* InGaZnO$_{4}$ (amorphous), O atom (bonded to 1 In and 2 Zn; 3.77 Å from the defect) at an O vacancy holding two H (charge +2; as one H on metal and a hydroxyl; the missing O was bonded to 3 In; nearest metals In at 2.0 Å, In at 2.1 Å, In at 2.3 Å, Zn at 3.1 Å and In at 3.2 Å): HSE06 on r2SCAN geometries (remark: such values missed their lab check; a learned potential made the glass; the sign means little, as η is near 1) electric quadrupole coupling constant C_Q of the O-17 nucleus 5.75 MHz
* indium gallium oxide (amorphous, 3 In per 1 Ga), O atom (bonded to 2 In and 1 Ga; 3.73 Å from the defect) at interstitial H (charge -1; as a hydroxyl; nearest metals In at 2.6 Å, Ga at 2.8 Å, Ga at 2.8 Å, In at 2.9 Å and Ga at 3.0 Å): LAK on r2SCAN geometries (remark: such values missed their lab check; a learned potential made the glass; it may ionize in a larger cell; metals trap two of the electrons, and in HSE06 such forms are almost never as stable as charge +1) electric quadrupole coupling constant C_Q of the O-17 nucleus 5.27 MHz
* a-In–Ga–Zn–O with cation ratio In:Ga:Zn = 4:2:3, O atom (bonded to 2 In, 1 Ga and 1 Zn; 3.97 Å from the defect) at interstitial H (charge -1; as a hydroxyl; nearest metals Zn at 2.7 Å, Ga at 2.7 Å, Zn at 2.7 Å, In at 2.8 Å and In at 3.0 Å): HSE06 on r2SCAN geometries (remark: such values missed their lab check; a learned potential made the glass; metals trap two of the electrons, and in HSE06 such forms are almost never as stable as charge +1; includes a lasting rearrangement of the glass; the sign means little, as η is near 1) electric quadrupole coupling constant C_Q of the O-17 nucleus 1.37 MHz
* a-In–Ga–Zn–O with cation ratio In:Ga:Zn = 1:1:4, O atom (bonded to 2 In and 1 Ga at 1.83 to 2.15 Å), defect-free, melt-quenched sample 2: LAK on r2SCAN geometries (remark: such values missed their lab check; a learned potential made the glass) electric quadrupole coupling constant C_Q of the O-17 nucleus 3.81 MHz